DFT-PBEsol run on monoclinic TaVO5 (space group No. 8) finished: directionally averaged hole effective mass (harmonic mean) = 2.184 m₀
EAM (force field) run on orthorhombic TiW (space group No. 65), uniaxially strained by -1.5% along [010] finished: volume per atom = 16.7 Å³/atom